DFT (PBEsol) run on GaAlN2 [Pmn21], (100) surface, 7.9 Å film finished: ionization potential (IP) = 5.8 eV
DFT (PBE) run on BP, (110)-cut slab, thickness ≈ 10 Å, As substituted for the outermost P finished: ionization potential (IP) = 5.2 eV